Calculated properties

[DFT-r2SCAN] Mn₃Co₂ [P4₁32]: average volume per atom = 13 A^3/atom
[DFT-r2SCAN] La6P2Se3S [C2/m]: average volume per atom = 28 A^3/atom